Calculations on the reaction CCO* → C2* + O* on Rh(111) precovered with 7.9 O per nm² (1.01 nm² cell) with harmonic transition-state theory on rev-vdW-DF2 (remark: this method missed its lab check on clean surfaces' barriers; the layer rearranges into a higher form than its reference, and a lower one may exist; the search may have missed a lower arrangement of the layer) yield a log10 of the forward rate constant in s⁻¹ (200 °C) of -25.3, a log10 of the forward rate constant in s⁻¹ (300 °C) of -18.9, a log10 of the forward rate constant in s⁻¹ (400 °C) of -14.3 and a log10 of the backward rate constant in s⁻¹ (300 °C, per site at unit coverages) of 6.2.
Calculations on the step in which adsorbed CH₃C(CH₂)O and adsorbed O react to give adsorbed CH₃C(CH)O and adsorbed OH on Mo(110) with harmonic transition-state theory on optB88-vdW//rev-vdW-DF2 (remark: the same calculation in rev-vdW-DF2 missed its lab check on barriers) yield a log10 of the forward rate constant in s⁻¹ (200 °C, per site at unit coverages) of -0.8, a log10 of the forward rate constant in s⁻¹ (300 °C, per site at unit coverages) of 1.6, a log10 of the forward rate constant in s⁻¹ (400 °C, per site at unit coverages) of 3.3 and a log10 of the backward rate constant in s⁻¹ (300 °C, per site at unit coverages) of 7.7.
Calculations on the reaction Ru(acac)2(CO)2* → Ru(acac)2(CO)* + CO* on Ru(0001) precovered with 1.3 acac per nm² (1.59 nm² cell, acac: acetylacetonate) with harmonic transition-state theory on rev-vdW-DF2 (remark: this method missed its lab check on clean surfaces' barriers; may be too fast, as any rise to the separated fragments isn't counted) yield a log10 of the forward rate constant in s⁻¹ (200 °C) of 8.0, a log10 of the forward rate constant in s⁻¹ (300 °C) of 8.9 and a log10 of the forward rate constant in s⁻¹ (400 °C) of 9.5.